Mn-doped 4H-SiC (P6₃mc, 1.56% of Si sites substituted, 7.6×10²⁰ cm⁻³), periodic array of neutral dopants, site beside 4 C (quasi-cubic), at the undoped r2SCAN lattice, site symmetry 3m, no spin-orbit coupling by r2SCAN meta-GGA (remark: not checked against measurements; another form is close in energy, and other methods may prefer it) => calculated mean energy of the lowest majority-spin Mn d level in the gap (above the valence band edge) 1.25 eV, calculated bottom of the lowest majority-spin Mn d level in the gap (above the valence band edge) 1.08 eV, calculated top of the lowest majority-spin Mn d level in the gap (above the valence band edge) 1.39 eV, filling of the lowest majority-spin Mn d level in the gap 52 %, share on Mn of the lowest majority-spin Mn d level in the gap 47 %